DFT (r2SCAN) gives Co5 Ir13 Mn2 (space group P3m1) a volume of 13 Å³ per atom.